DFT results

CuZn in P-6m2
functional: r²SCAN+rVV10, from the Fermi surface
mean intraband plasma frequency: 8.99 eV